{"formula": "tetragonal Ni2Pt3Co5", "sg": "P4/mmm", "xc": "EAM (force field)", "bulk modulus B [GPa]": 196}
{"formula": "cubic Al4Sb3P", "sg": "P-43m", "xc": "MACE-MPA-0 (machine-learned potential)", "bulk modulus B [GPa]": 58}